r²SCAN predicts that Ni5SbGe2S8 (space group No. 111) (mid pair) (remark: doubtful) has an E_int of the pair (< 0 for attraction) of -0.113 eV.